Simulation summary

| Formula | Space group | System | Method | Remark | Magnetic moment [Bohr magnetons per atom] |
|---|---|---|---|---|---|
| tetragonal NaLaVO4 | P4/nmm, No. 129 | -1.5% strain applied along the [001] axis | TM | not the ground state | 0.14 |